Calculated properties

H₃PO₄-mediated hydrolytic cleavage of the silicon–hydrogen bond of Si(SiH₃)₂(OH)-H (a molecular model of silicon) in water, 3 additional explicit H₂O, etchant at 1 mol L⁻¹, associative reaction path; PBE0-D3(BJ)/SMD//B3LYP-D4 (remark: this method missed its lab check; the change with temperature is unreliable); log10(k_Eyring/s⁻¹) per bond at 80 °C with 1 mol/L etchant: -3.3; log10(k_Eyring/s⁻¹) per bond at 160 °C with 1 mol/L etchant: -2.3
Ta–O bond cleavage in TaO(OH)₂-OTaO(OH)₂ (a cluster model of Ta₂O₅) by HF in aqueous solution, microsolvated by 2 extra waters, 1 mol/L etchant, metal binds the entering ligand first; r2SCAN-D4/SMD//B3LYP-D4 (remark: this method missed its lab check; the change with temperature is unreliable; the vibrations don't confirm a saddle; the metal has fewer neighbors than in many solids, so may react far more easily than its film; the metal may hold too few waters; ωB97M-V's barriers on metals are below measured ones; forms with a further bridge, which can be much lower, were left out); log10(k_Eyring/s⁻¹) per bond at 80 °C with 1 mol/L etchant: 3.1
SiF₃-CF₃ cluster (modelling a low-k film, as deposited or after a plasma) undergoing Si-C bond cleavage by HF in water, 3 additional explicit H₂O, etchant at 1 mol L⁻¹, associative reaction path; LC-ωPBE-D3(BJ)/SMD//B3LYP-D4 (remark: this method missed its lab check; the change with temperature is unreliable); log10(k_Eyring/s⁻¹) per bond at 80 °C with 1 mol/L etchant: -5.8
Si-Si bond cleavage in Si(SiH₃)₂F-SiH₃ (a cluster model of silicon) by NH₂O⁻ in aqueous solution, 3 additional explicit H₂O, etchant at 1 mol L⁻¹, associative reaction path; PBE0-D3(BJ)/SMD//B3LYP-D4 (remark: this method missed its lab check; the change with temperature is unreliable; rough, as its top isn't a saddle); log10(k_Eyring/s⁻¹) per bond at 80 °C with 1 mol/L etchant: 2.7